{"formula": "a free-standing (100) film of 6 cation layers cut from polar orthorhombic (Pca21) ZrO2", "case": "polar axis c, 1×2 cell, bare, doped with 1 Mg for Zr and 1 O vacancy per 51 Å² cell, dopants in the second cation layer", "xc": "LDA on r²SCAN+rVV10 geometries", "remark": "not checked against measurements", "Mg solution energy with rocksalt MgO as source and monoclinic ZrO2 as sink [eV per Mg]": 0.662, "Δ(E_vac,near − E_vac,far) on doping (faces near to and far from the dopants) [eV]": 0.16}